Compound; Space group; Theory; Bethe–Salpeter S 1s photoabsorption cross section at the lowest-energy peak [Mb]
orthorhombic (SF₃)(BF₄); Cmc2₁; the Bethe-Salpeter equation for an X-ray absorption spectrum (on r²SCAN's bands); 1.48